Simulation summary

At the HSE06 on r2SCAN+rVV10 geometries level, the antipolar Pbca phase of Hf0.5Zr0.5O2 with Na substituted on 6.25% of the cation sites and 4.69% of the O sites vacant for charge compensation (unstressed, disorder represented by a single Hf15Zr15Na2O61 quasirandom cell) (remark: not checked against measurements) shows a calculated bandgap (counting any defect levels) of 5.35 eV.

At the RPBE ΔSCF on r2SCAN+rVV10 geometries level, a surface Ti atom (bonded to 5 N, and to O of the adsorbate; 0.1 Å above the adsorbate-free surface's top heavy atom; one of 2 alike) beside intact adsorbed SO2 on TiN(100) (clean surface) (0.86 nm⁻² coverage) (remark: its lab check passed, but had no case like this) shows a Ti 2p3/2 binding energy shift relative to the substrate peak of 0.51 eV.